According to DFT-r2SCAN, amorphous Ge32Se63S5 (remark: a learned potential made the glass) has a total dielectric constant (electronic + ionic) of 7.98.
According to r2SCAN with HSE06's shift, amorphous Si45Y29Al17B9 oxynitride with 25% N (remark: a learned potential made the glass) has a calculated optical band gap (Tauc) of 5.03 eV and a refractive index at 633 nm of 1.804.
According to r2SCAN with HSE06's shift, amorphous Sb52Si7Te25S16 (remark: a learned potential made the glass) has a refractive index at 1550 nm of 4.699.
At the DFT-r2SCAN level, melt-quenched amorphous LaTiCaW (atomic ratio La:Ti:Ca:W = 44:26:24:6) (remark: a learned potential made the glass) shows a density of 4.867 g/cm³, a ⟨CN⟩ of 11.9, a mean nearest-neighbour bond distance of 3.530 angstrom and a per-atom formation energy of 0.239 eV/atom.
According to a learned potential, glassy Ge$_{2}$AsS$_{2}$ has a density of 3.774 g/cm³, a number of atoms per unit volume of 39.97 atoms/nm³ and a ⟨r⟩ of 2.971.
According to DFT-r2SCAN, glassy Si–Ba–Ti–O (18.9 at.% Si, 13.2 at.% Ba, 5.7 at.% Ti and 62.3 at.% O) (remark: a learned potential made the glass) has a total dielectric constant (electronic + ionic) of 10.7.
At the r2SCAN+rVV10 level, glassy SnTeSe (atomic ratio Sn:Te:Se = 15:78:7) (remark: a learned potential made the glass) shows a density of 5.805 g/cm³, a Young's modulus (Y) of 21.3 GPa, a ⟨CN⟩ of 2.59, a mean nearest-neighbour bond distance of 2.879 angstrom and a per-atom formation energy of 0.0110 eV/atom.
At the DFT-r2SCAN level, glassy SiTeSe (atomic ratio Si:Te:Se = 6:22:72) (remark: a learned potential made the glass) shows a total dielectric constant (electronic + ionic) of 12.7.